First-principles data

## neutral aqueous hydrolysis of Sc(OH)2(H2O)–OSc(OH)2(H2O) (a cluster mimicking Sc2O3) at the Sc–O bond, 3 further explicit waters, in pure water, hydrolysis
r2SCAN-D4/SMD//B3LYP-D4 results
remark: this method missed its lab check; the metal has fewer neighbors than in many solids, so may react far more easily than its film; the metal may hold too few waters; ωB97M-V's barriers on metals are below measured ones; forms with a further bridge, which can be much lower, were left out
Gibbs free energy barrier at 25 °C (largest rise from the reactants or any preceding minimum): 38.0 kJ/mol
log10 of the Eyring rate constant per bond (s⁻¹) in pure water at 25 °C: 6.1

## Zr-substituted perovskite SrTiO3 (1 Zr on Ti sites per 4 formula units), (001) film clamped to the lattice of SrVO3, space group P4
HSE06 on r2SCAN+rVV10 geometries results
remark: not checked against measurements; for one orientation of the dopants
theoretical bandgap energy: 3.80 eV

## amorphous phase of In-Ga-Zn-O with 2:2:1 cation stoichiometry, O atom (neighbours Ga at 1.84 Å (which has 4 O), In at 2.17 Å (6 O), In at 2.22 Å (6 O)), defect-free, quenched sample 3, 1 eV broadening, energy scale calibrated to ZnO's measured peak
r2SCAN with half a core hole results
remark: not checked against measurements; a learned potential made the glass
O K-edge XANES peak height (absolute cross section, peak 1 of 3): 1.11 Mb
absolute height of the 2nd of 3 peaks in the oxygen K-edge absorption spectrum: 0.97 Mb
σ_abs at the 3rd of 3 O K-edge peaks: 1.06 Mb

## gaseous Hf(MeCp), name: (methylcyclopentadienyl)hafnium
CCSD(T)//ωB97X-D3(BJ) results
remark: not checked against measurements; spin-contaminated; a ground state's spin is unsure
ionization energy (adiabatic): 6.07 eV

## low-density a-InGaZnO4 model with ρ = 5.53 g·cm⁻³, In atom (bonded to 5 O; 3.53 Å from the defect) at an O vacancy holding one H (charge -1; as H on metal; the missing O was bonded to 1 Ga and 2 Zn; nearest metals Ga at 1.8 Å, Zn at 2.1 Å, Zn at 2.6 Å, In at 2.9 Å and Ga at 3.1 Å)
r²SCAN results
remark: not checked against measurements; a learned potential made the glass; the structure isn't a minimum in HSE06; it may ionize in a larger cell; metals trap two of the electrons, and in HSE06 such forms are almost never as stable as charge +1; includes a lasting rearrangement of the glass; without the cell's charged background, about 0.2 eV higher per unit of positive charge; with the core hole its sign may differ
initial-state In 1s core-level shift (CLS) from the mean In binding energy in the defect-free film: 0.19 eV
change in the atom's initial-state In 1s binding energy on introducing the defect: -0.07 eV

## gaseous Zr(MeCp)2Me, name: methylbis(methylcyclopentadienyl)zirconium
binary-encounter-Bethe (BEB) theory on Hartree-Fock orbitals with an ωB97M-V threshold results
remark: not checked against measurements; Hartree-Fock's electronic state may differ from DFT's
total ionisation cross section σ_ion for 50 eV electrons: 33.4 Å²
total ionisation cross section σ_ion for 70 eV electrons: 35.1 Å²
total ionisation cross section σ_ion for 100 eV electrons: 33.9 Å²
total ionisation cross section σ_ion for 200 eV electrons: 26.6 Å²
total ionisation cross section σ_ion for 500 eV electrons: 15.5 Å²
total ionisation cross section σ_ion for 1000 eV electrons: 9.36 Å²

## the gas-phase ion-pair formation e⁻ + Ta(OMe)2 → Ta(OMe)⁺ + OCH3⁻ + e⁻
ωB97M-V//ωB97X-D3(BJ) results
remark: not checked against measurements; a ground state's spin is unsure
thermochemical threshold Eth(0 K): 10.61 eV

## La2B3Cl (P-6m2, hexagonal), r2SCAN structure
r2SCAN + spin-orbit coupling results
Sharvin conductance per unit area through the (0001) plane: 0.195 ×10¹⁵ S/m²
Sharvin conductance per unit area through the (10-10) plane: 0.165 ×10¹⁵ S/m²
Sharvin conductance per unit area through the (11-20) plane: 0.165 ×10¹⁵ S/m²
Sharvin conductance per unit area through the (10-11) plane: 0.186 ×10¹⁵ S/m²

## t-phase ZrO2 (space group P42/nmc), clamped to the polar phase's (111) plane at +1% biaxial strain, in its own lowest orientation
r²SCAN results
remark: the same calculation in r2SCAN+rVV10 missed its lab check
energy referenced to the polar Pca21 film: 28.8 meV per formula unit

## one H substituting for O in amorphous In-Ga-Zn oxide (In:Ga:Zn = 5:1:6)
HSE06 (relaxed in HSE06) results
remark: a learned potential made the glass; not checked against measurements; the RPA puts such levels lower in energy; leaves out sites that trap nothing; some of its traps are shallow in r2SCAN, and may ionise in a larger cell
standard deviation of the (+1/-1) charge transition level over sites: 0.32 eV
site-to-site standard deviation of the +1/-1 thermodynamic transition level, allowing any energy-lowering hop in each charge state: 0.31 eV

## O-deficient site (V_O) with 2 H added, close to the a-HfO2/a-In3GaZn2O8 interface, 6.4 Å into the amorphous In3GaZn2O8 from interface 1
HISS results
remark: one site in one model; shallow levels aren't counted; the passivant doesn't stay bonded at the defect
lowest-formation-energy charge state with the Fermi level at the valence band edge of amorphous In3GaZn2O8: 4 e
q(EF = E_CBM), a-In3GaZn2O8: 2 e

## I atom adsorbed on the Co(0001) surface
detailed balance with unit sticking on rev-vdW-DF2 results
remark: this method missed its lab check on binding energies
log10 of the desorption rate constant in s⁻¹ at 200 °C: -20.3
log10 of the desorption rate constant in s⁻¹ at 300 °C: -14.3
log10 of the desorption rate constant in s⁻¹ at 400 °C: -10.1

## RuCl(CO)(ads) → Ru(CO)(ads) + Cl(ads) on the Ru(0001) surface
optB88-vdW//rev-vdW-DF2 results
remark: this method puts whole depositions too far uphill
energy change of the surface reaction, each species adsorbed on its own: 0.18 eV

## O_i in amorphous Ga2O3, at a site where it rests at charge 0 as a peroxide ion, with O bonded to Ga at 1.97 Å, Ga at 2.01 Å, and O bonded to Ga at 1.88 Å, Ga at 2.12 Å
DD-PBE0 results
remark: a learned potential made the glass; not checked against measurements, and a related check on crystals missed; a single hole may be bound too weakly; one site in one model
U_eff: -0.99 eV

## gaseous V(OiPr)2, name: diisopropoxovanadium
binary-encounter-Bethe (BEB) theory on Hartree-Fock orbitals with an ωB97M-V threshold results
remark: not checked against measurements; Hartree-Fock's electronic state may differ from DFT's
total ionisation cross section σ_ion for 50 eV electrons: 20.3 Å²
total ionisation cross section σ_ion for 70 eV electrons: 22.1 Å²
total ionisation cross section σ_ion for 100 eV electrons: 21.9 Å²
total ionisation cross section σ_ion for 200 eV electrons: 18.0 Å²
total ionisation cross section σ_ion for 500 eV electrons: 10.9 Å²
total ionisation cross section σ_ion for 1000 eV electrons: 6.66 Å²

## polar orthorhombic (Pca21) HfO2 with Y on 3.12% of the cation sites, Sc on 3.12% of the cation sites and compensating vacancies on 1.56% of the O sites, stress-free, one quasi-random Hf30YScO63 cell
r2SCAN+rVV10 results
volume per cation site: 33.34 Å3
d_polar, anion average, referenced to fluorite sites: 0.273 Å

## the aqueous cleavage of the Hf-O bond of Hf(OH)3-OAl(OH)2(H2O) (a cluster model of doped or mixed HfO2) by acid hydrolysis with H3O⁺, 3 further explicit waters, etchant at 1 mol/L, hydrolysis
B3LYP-D4/C-PCM results
remark: this method missed its lab check; the metal has fewer neighbors than in many solids, so may react far more easily than its film; the metal may hold too few waters; ωB97M-V's barriers on metals are below measured ones; forms with a further bridge, which can be much lower, were left out
free energy difference at 25 °C between the two points that fix the ωB97M-V barrier (upper minus lower): 57.4 kJ/mol

## gas-phase reaction Cr(CO)5(SMe2) → Cr(CO)4(SMe2) + CO
ωB97M(2)//PBE0-D3(BJ) results
remark: this method missed its lab check
bond dissociation enthalpy (BDE) at 298 K: 164.8 kJ/mol

## α-Al2O3 (R-3c, rhombohedral), interstitial boron
DD-RSH-CAM results
remark: this charge state isn't settled
d_min(B–O), q = +3: 1.37 Å
d_min(B–O), q = +1: 1.53 Å
d_min(B–O), q = -3: 1.49 Å

## gaseous Al(CH3N(CH3)NH)F2
ωB97X-D3(BJ) results
dipole moment μ: 4.85 D

## adlayer of iPr-amd on Al-terminated θ-CuAl2(001), 1.83 nm² cell, iPr-amd: N,N'-diisopropylacetamidinate
RPBE//rev-vdW-DF2 results
remark: not checked against measurements
average formation energy per adsorbate at a coverage of 0.5 nm⁻², relative to gas-phase CH4, NH3 and H2: 7.70 eV
average formation energy per adsorbate at a coverage of 1.1 nm⁻², relative to gas-phase CH4, NH3 and H2: 7.78 eV
average formation energy per adsorbate at a coverage of 1.6 nm⁻², relative to gas-phase CH4, NH3 and H2: 8.05 eV
average formation energy per adsorbate at a coverage of 2.2 nm⁻², relative to gas-phase CH4, NH3 and H2: 9.27 eV

## the aqueous equilibrium [Ba(H2O)9]²⁺ + C4H4O6²⁻ ⇌ [Ba(C4H4O6)(H2O)7] + 2 H2O, ligand, in any protonation state: L-tartrate
ωB97M-V/SMD//B3LYP-D4 with no outer waters results
remark: this method missed its lab check; the method's mean absolute error on like measurements is 8.1 log units
log K for binding at 25 °C: 2.5
standard Gibbs free energy of reaction at 25 °C: -14.0 kJ/mol

## AlMe3 adsorbed on GaN(0001), with three F for every four top Ga atoms, coverage 0.95 per nm², intact
r2SCAN+rVV10 results
remark: the slab has an unscreened polarization field; at best metastable, as a reacted form is lower in r2SCAN+rVV10; a bond of the surface opens
surface distortion energy: 2.46 eV
E_def(adsorbate): 4.05 eV
interaction term of the adsorption energy, with adsorbate and surface in their deformed geometries: -10.03 eV
change in nonlocal dispersion energy on adsorption: -0.43 eV

## Al2SiO5 (amorphous), reaction Al-O + H2O → Al-OH + H-O of one molecule with one Al-O bond, at one 1.8 Å bond picked as typical, with the attacked Al bonded to 4 O, and the leaving O to 3 Al at angles of 123° and 127° to the bond
PBE0-D3(BJ) on r2SCAN+rVV10 geometries results
remark: a learned potential made the glass; the attacked bond doesn't fully break
theoretical Eg(Γ) at the transition state: 6.50 eV
theoretical Γ–Γ gap of the periodic cell in the product configuration: 6.47 eV